DFT results

PBEsol run on CuAl3In2Se8 (P-4, #81) finished: formation energy = -0.64 eV per atom
r2SCAN run on Ti3Nb3C4 (P3m1, #156) finished: formation energy = -0.68 eV per atom
PBEsol run on Sc4SbTe3S (Cm, #8) finished: formation energy = -1.33 eV per atom
BLYP run on HfNi2Al5 (I4/mmm, #139) finished: formation energy = -0.55 eV per atom
PET-OMat-S (machine-learned potential) run on TaSi5CGe5 (P3m1) finished: formation energy = 0.38 eV per atom
r2SCAN run on Lu2ScO2 (I4/mmm, #139) finished: formation energy = -2.31 eV per atom
MACE-MPA-0 (machine-learned potential) run on Ca2TiSnPN3 (Pm) finished: formation energy = -0.78 eV per atom
RPA@PBEsol run on CrMn2Ir (Fm-3m) (remark: doubtful: it includes the strain energy of another functional's geometry) finished: formation energy = -0.20 eV per atom
HSE06 run on YScGe2O7 (C2, #5) (remark: doubtful: it includes the strain energy of another functional's geometry) finished: formation energy = -2.76 eV per atom
MACE-MPA-0 (machine-learned potential) run on VAu6Ni (P4/mmm, #123) finished: formation energy = 0.10 eV per atom
mBEEF run on Co3CuAg4 (P4/mmm, #123) (remark: doubtful: it includes the strain energy of another functional's geometry) finished: formation energy = 0.31 eV per atom
BEEF-vdW run on HfTiS4 (C2/m) finished: formation energy = -1.48 eV per atom
SCAN run on Li3Hg2In3Se8 (P-4, #81) (remark: doubtful: it includes the strain energy of another functional's geometry) finished: formation energy = -0.80 eV per atom
TM run on MgCoO2 (P4/mmm, #123) (remark: not the ground state; doubtful: it includes the strain energy of another functional's geometry) finished: formation energy = -1.81 eV per atom
PBEsol run on Cd2SnZn2Te5 (Cm, #8), ordered Cm structure with 53% unlike-atom pairs finished: formation energy = -0.27 eV per atom
HSE06 run on InGa2AuP4 (P-42m, #111) (remark: doubtful: it includes the strain energy of another functional's geometry) finished: formation energy = -0.15 eV per atom
MACE-MPA-0 (machine-learned potential) run on Hf2Zr2TiSe10 (R3m) finished: formation energy = -1.02 eV per atom
r2SCAN run on Co3Ni (R-3m) (remark: doubtful: it includes the strain energy of another functional's geometry) finished: formation energy = 0.00 eV per atom
PET-OMat-S (machine-learned potential) run on Sn3ZnS4 (Pm-3m, #221) finished: formation energy = -0.36 eV per atom
r2SCAN run on GeBi2S4 (I-4m2, #119) finished: formation energy = -0.24 eV per atom
r2SCAN run on MoRu4Al3 (Cmmm, #65) finished: formation energy = -0.64 eV per atom
r2SCAN run on SrNiPdAlSi (Pma2, #28) finished: formation energy = -0.63 eV per atom
r2SCAN run on TaZrCoSi2 (C2/m, #12) finished: formation energy = -0.75 eV per atom
PBEsol run on SnGe2SSe2 (P3m1, #156) finished: formation energy = -0.31 eV per atom